{"compound": "Ti₂Co₃Al", "space_group": "P4/mmm", "method": "BLYP", "remark": "doubtful: it includes the strain energy of another functional's geometry", "E_form [eV atom⁻¹]": -0.46}
{"compound": "AgCu₂SbTe₄", "space_group": "I4̄2m", "system": "P = 2 GPa", "method": "optB86b-vdW", "density of states N(E) averaged over approximately EF ± 0.2 eV [states/eV per atom]": 0.207}
{"compound": "GaAl₂BN₄", "space_group": "P3m1", "method": "PET-OMAD-S (machine-learned potential)", "E_form [eV atom⁻¹]": -0.98}
{"compound": "MgCu₂In₂S₅", "space_group": "Cm", "system": "(010) biaxial strain, ε = +1.5%", "method": "r2SCAN", "remark": "without LO-TO splitting", "highest-frequency Γ mode without LO–TO splitting [1/cm]": 371}